Al-substituted 4H-SiC (P63mc, 2.08% of Si atoms replaced, dopant density 1.0×10²¹ cm⁻³), periodic array of neutral dopants, site beside 4 C (hexagonal), at the undoped r2SCAN lattice, site symmetry 3m, no spin-orbit coupling by LAK on r2SCAN geometries (remark: the same calculation in HSE06 missed its lab check; another form is close in energy, and other methods may prefer it) => optical effective mass (undoped host with as many holes in rigid bands) 1.07 m_e, unscreened plasma energy (undoped host with as many holes in rigid bands) 1.14 eV
initially bare InP(110), after adsorbing 5.4 H per nm², removal of one surface atom as PH3(g), 1.47 nm² cell by rev-vdW-DF2//r2SCAN+rVV10 (remark: not checked against measurements; an upper bound) => removal energy (at the easiest site found, with any ligands taken from the surface) 1.04 eV